First-principles data

[PBEsol] AgRuScY (P4mm, tetragonal): lowest optical phonon at the zone centre (negative if imaginary) = 96.06 cm⁻¹
[MACE-MPA-0 (machine-learned potential)] Sn4GeSe5 (I4, tetragonal): lowest optical phonon at the zone centre (negative if imaginary) = 13.89 cm⁻¹
[SevenNet-0 (machine-learned potential)] Ti4SiC2Sb (P-6m2): lowest optical phonon at the zone centre (negative if imaginary) = 74.54 cm⁻¹
[PBEsol] La2CaO2 (I4/mmm, tetragonal): lowest optical phonon at the zone centre (negative if imaginary) = 65.19 cm⁻¹
[PET-OMat-S (machine-learned potential)] NiCo2Y3 (P4/mmm, tetragonal): lowest optical phonon at the zone centre (negative if imaginary) = 67.39 cm⁻¹
[PBEsol] SnAgBa (P213, cubic): lowest optical phonon at the zone centre (negative if imaginary) = 24.45 cm⁻¹
[SevenNet-0 (machine-learned potential)] GaZnAgS3 (Cm, monoclinic): lowest optical phonon at the zone centre (negative if imaginary) = 54.94 cm⁻¹
[MACE-MPA-0 (machine-learned potential)] Al7Ag (R-3m, rhombohedral): lowest optical phonon at the zone centre (negative if imaginary) = 44.68 cm⁻¹
[PBEsol] WNbHf2C4 (C2/m, monoclinic): lowest optical phonon at the zone centre (negative if imaginary) = 105.3 cm⁻¹
[rVV10] Hf3Se2 (I4/mmm, tetragonal): lowest optical phonon at the zone centre (negative if imaginary) = 70.12 cm⁻¹
[PBEsol] CdTlSbCl6 (P312, trigonal): lowest optical phonon at the zone centre (negative if imaginary) = 26.74 cm⁻¹, mean electronic relative permittivity = 3.886, long-wavelength refractive index (mean over directions) = 1.971
[PET-OMat-S (machine-learned potential)] Ni4SrP2 (P42/mnm, tetragonal): lowest optical phonon at the zone centre (negative if imaginary) = 105.9 cm⁻¹
[MACE-MPA-0 (machine-learned potential)] ZrPd2Cu (Pmmn): lowest optical phonon at the zone centre (negative if imaginary) = 90.94 cm⁻¹
[PET-OMat-S+D3(BJ) (machine-learned potential)] Al4InAs3Sb2 (Cm, monoclinic): lowest optical phonon at the zone centre (negative if imaginary) = 43.96 cm⁻¹
[PET-MAD-S 1.6 (machine-learned potential)] HgPb2F6 (Immm, orthorhombic): lowest optical phonon at the zone centre (negative if imaginary) = 58.60 cm⁻¹
[MACE-MPA-0+D3(BJ) (machine-learned potential)] Pt3HfS8 (C2/m, monoclinic): lowest optical phonon at the zone centre (negative if imaginary) = -50.14 cm⁻¹
[PET-OMat-S (machine-learned potential)] AuPdMg3 (Cmcm, orthorhombic): lowest optical phonon at the zone centre (negative if imaginary) = 34.47 cm⁻¹
[PBEsol] WHfSi2C4 (P3m1, trigonal): lowest optical phonon at the zone centre (negative if imaginary) = 50.37 cm⁻¹
[PBEsol] ZrWO4 (I41/amd): lowest optical phonon at the zone centre (negative if imaginary) = -87.80 cm⁻¹
[MACE-MPA-0 (machine-learned potential)] NiCoIn2Sb2 (R3m, rhombohedral): lowest optical phonon at the zone centre (negative if imaginary) = 71.37 cm⁻¹
[SevenNet-l3i5 (machine-learned potential)] Ni2CuAl2 (P3m1): lowest optical phonon at the zone centre (negative if imaginary) = 69.91 cm⁻¹
[r2SCAN] Co2Mo (P63/mmc, hexagonal): lowest optical phonon at the zone centre (negative if imaginary) = 71.32 cm⁻¹
[PET-MAD-S 1.6 (machine-learned potential)] WVNb2C3 (R3m, rhombohedral): lowest optical phonon at the zone centre (negative if imaginary) = 87.57 cm⁻¹
[PET-OMAD-S (machine-learned potential)] Ag2AuLa6 (P-3m1, trigonal): lowest optical phonon at the zone centre (negative if imaginary) = 22.61 cm⁻¹
[PET-MAD-S 1.6 (machine-learned potential)] CuPdCa3 (P21/m, monoclinic): lowest optical phonon at the zone centre (negative if imaginary) = 61.08 cm⁻¹
[r2SCAN] Ga3ZnLa (P21/m, monoclinic): lowest optical phonon at the zone centre (negative if imaginary) = 50.97 cm⁻¹
[PBEsol] PtZrSi (P63mc, hexagonal): lowest optical phonon at the zone centre (negative if imaginary) = 97.09 cm⁻¹
[PBEsol] CuAg2Au5 (I4/mmm, tetragonal): lowest optical phonon at the zone centre (negative if imaginary) = 57.38 cm⁻¹
[PET-OMat-S (machine-learned potential)] NbTiHfSi6 (Imm2, orthorhombic): lowest optical phonon at the zone centre (negative if imaginary) = 101.0 cm⁻¹
[MACE-MPA-0 (machine-learned potential)] Al3Ni2Ru3Ti2 (C2/m, monoclinic): lowest optical phonon at the zone centre (negative if imaginary) = 117.1 cm⁻¹
[MACE-MPA-0 (machine-learned potential)] Mo2VTiN4 (P3m1, trigonal): lowest optical phonon at the zone centre (negative if imaginary) = 104.1 cm⁻¹
[EAM (force field)] AlNiPtMg (F-43m, cubic): lowest optical phonon at the zone centre (negative if imaginary) = 116.6 cm⁻¹